1. CuOs₈Re₅ (P6̄m2): r2SCAN shear modulus 210 GPa, Young's modulus 531 GPa
2. InK₅Se₄ (P2₁/m): r2SCAN+rVV10 shear modulus 7 GPa, Young's modulus 19 GPa
3. InPtNa₄ (P6₃/mmc): r2SCAN shear modulus 6 GPa, Young's modulus 16 GPa
4. ZnSc2O4 (Fd-3m): r2SCAN shear modulus 80 GPa, Young's modulus 207 GPa
5. PbSn2Te3 (Cmc21): r2SCAN+rVV10 shear modulus 14 GPa, Young's modulus 36 GPa
6. TaBaO₃ (Pm3̄m): r2SCAN shear modulus 101 GPa, Young's modulus 258 GPa
7. Fe2PdF6 (P42/mnm): r2SCAN+U shear modulus 29 GPa, Young's modulus 79 GPa
8. NiRe₃ (P6₃/mmc): r2SCAN shear modulus 189 GPa, Young's modulus 483 GPa
9. IrRh₂Ni₂ (C2/m): r2SCAN+rVV10 shear modulus 133 GPa, Young's modulus 342 GPa
10. cubic spinel In₂ZnO₄: r2SCAN shear modulus 64 GPa, Young's modulus 170 GPa
11. SnAs₂ (Pbam): r2SCAN+rVV10 shear modulus 14 GPa, Young's modulus 35 GPa
12. Cd₂Sc₂O (P4/nmm): r2SCAN+rVV10 shear modulus 33 GPa, Young's modulus 87 GPa
13. V₂FeMgO₇ (Cc): r2SCAN+U shear modulus 32 GPa, Young's modulus 81 GPa
14. Sr4HgAl6O14 (P42/mnm): r2SCAN shear modulus 42 GPa, Young's modulus 106 GPa
15. AlF₃ (P6₃22): r2SCAN shear modulus 83 GPa, Young's modulus 196 GPa
16. Ni₅Fe (Cmmm): r2SCAN shear modulus 105 GPa, Young's modulus 271 GPa
17. WSrO₄ (P2₁/c): r2SCAN shear modulus 23 GPa, Young's modulus 61 GPa
18. Ti₃Al₂MgO₁₀ (Amm2): r2SCAN shear modulus 91 GPa, Young's modulus 235 GPa
19. Au₃K₂S₂I (R3̄m): r2SCAN shear modulus 5 GPa, Young's modulus 14 GPa
20. CdCuAgSiTe₄ (I4̄): r2SCAN+rVV10 shear modulus 19 GPa, Young's modulus 50 GPa
21. BaSrSn (F-43m): r2SCAN shear modulus 13 GPa, Young's modulus 34 GPa
22. Al₂Ni₄MnGe (R3̄m): r2SCAN shear modulus 55 GPa, Young's modulus 149 GPa
23. Ni₃MgO₄ (P4/mmm): r2SCAN+U shear modulus 115 GPa, Young's modulus 290 GPa
24. orthorhombic WO₂: r2SCAN shear modulus 136 GPa, Young's modulus 343 GPa